Mg3RuPd2InGe2 (space group Amm2) was studied in optB88-vdW (remark: doubtful: it includes the strain energy of another functional's geometry), where its Mg3RuPd2Ge3–Mg3RuPd2In3 mixing energy (P-62m endmembers as reference) equals -3.313 meV/atom.